{"formula": "ZnCoFe4O8 (zinc cobalt iron oxide)", "sg": "No. 216", "xc": "the filling of voids (a learned potential's choice of filling)", "incorporated Li content x (atoms/f.u.)": 2}
{"formula": "SnWO4", "sg": "Pnna", "case": "element: Li", "xc": "the filling of voids (r2SCAN)", "incorporated Li content x (atoms/f.u.)": 0.5}